Simulation summary

According to a photovoltaic cell's simulation (drift-diffusion, with HSE06's gap and AMSET on r2SCAN's bands), chalcopyrite magnesium germanium diarsenide (light: sun, lifetime: 1, gap: HSE06, bands: semilocal) has a cell efficiency in sunlight of 18.4 %, an open-circuit voltage in sunlight of 0.87 V, a short-circuit current per watt in sunlight of 265 mA/W and a fill factor in sunlight of 80 %.
According to a photovoltaic cell's simulation (drift-diffusion, with HSE06's gap and AMSET on r2SCAN's bands), Sr₃AsN (Pnma) (light: sun, lifetime: 1, gap: HSE06, bands: semilocal) has a cell efficiency in sunlight of 14.3 %, an open-circuit voltage in sunlight of 0.86 V, a short-circuit current per watt in sunlight of 216 mA/W and a fill factor in sunlight of 77 %.